Computed values

PBEsol+DMFT run on MnRhNiAl (110) surface (space group F-43m), 6.2 Å thick film finished: largest local d moment surviving at long times in the paramagnet = 3.924 μ_B, largest equal-time local magnetic moment of any d shell = 4.020 μ_B